Calculated properties

crystal  system  functional  remark  nuclear quadrupole coupling constant C_Q of ⁷¹Ga [MHz]
amorphous In-Ga-Zn oxide (In:Ga:Zn = 4:2:3)  Ga atom (bonded to 4 O; 3.93 Å from the defect) at an O vacancy holding one H (charge -1; as H on metal; the missing O was bonded to 3 In and 1 Zn; nearest metals In at 2.2 Å, In at 2.2 Å, Zn at 2.3 Å, In at 2.3 Å and Ga at 3.2 Å)  HSE06 on r2SCAN geometries  such values missed their lab check; a learned potential made the glass; it may ionize in a larger cell; metals trap two of the electrons, and in HSE06 such forms are almost never as stable as charge +1  17.0